Calculated properties

## GdMoO4Br (P-1)
DFT-r2SCAN results
calculated lowest direct bandgap: 2.43 eV

## NaLi2YSb2 (P-3m1)
DFT-HSE06 results
calculated lowest direct bandgap: 1.31 eV
calculated E_gap with SO coupling: 0.22 eV
calculated direct band gap with SOC: 1.16 eV

## AsCsCuRb (Ama2, orthorhombic)
DFT-HSE06 results
calculated lowest direct bandgap: 1.79 eV
calculated E_gap with SO coupling: 1.78 eV

## O₆RaSnTe (P312, trigonal)
DFT-HSE06 results
calculated lowest direct bandgap: 4.44 eV
calculated E_gap with SO coupling: 4.27 eV
calculated direct band gap with SOC: 4.37 eV

## LuO₃V perovskite
DFT-HSE06 results
calculated lowest direct bandgap: 2.47 eV

## GaS₃Sr (P1̄, triclinic)
DFT-HSE06 results
calculated lowest direct bandgap: 3.76 eV
calculated E_gap with SO coupling: 3.43 eV

## Ti4Sn(PO4)6 (R-3)
DFT-r2SCAN results
calculated lowest direct bandgap: 2.92 eV
calculated E_gap with SO coupling: 2.90 eV

## K2NpF6 (Immm)
DFT-HSE06 results
calculated lowest direct bandgap: 4.01 eV

## CdCoO₄Sn (Imma, orthorhombic)
r2SCAN+U results
calculated lowest direct bandgap: 0.97 eV
calculated E_gap with SO coupling: 0.97 eV

## BrIOSr₂ (C2/m, monoclinic)
DFT-HSE06 results
calculated lowest direct bandgap: 4.83 eV
calculated E_gap with SO coupling: 4.68 eV
calculated direct band gap with SOC: 4.68 eV

## H₇K₂Ta (C2/c, monoclinic)
DFT-HSE06 results
calculated lowest direct bandgap: 3.70 eV
calculated E_gap with SO coupling: 3.65 eV
calculated direct band gap with SOC: 3.70 eV

## C₅H₇NO₅S (P2₁/c, monoclinic)
r2SCAN+rVV10 results
calculated lowest direct bandgap: 4.86 eV

## K₂PuS₄Sc (P2/m, monoclinic)
DFT-HSE06 results
calculated lowest direct bandgap: 2.26 eV

## Ag3Ni2F7 (I4/mmm)
r2SCAN+U results
calculated lowest direct bandgap: 2.07 eV

## AsAuCaSr (F4̄3m, cubic)
DFT-HSE06 results
calculated lowest direct bandgap: 0.79 eV
calculated E_gap with SO coupling: 0.55 eV
calculated direct band gap with SOC: 0.55 eV

## Sr2FeO3Cl (P4/nmm)
DFT-HSE06 results
calculated lowest direct bandgap: 3.93 eV